{"formula": "Na3Li5S4", "sg": "Pm, no. 6", "xc": "r2SCAN", "remark": "doubtful: the cell and its end members may not have kept one structure", "energy of mixing from Li2S and Na2S in the Pnma structure [meV/atom]": 28.32}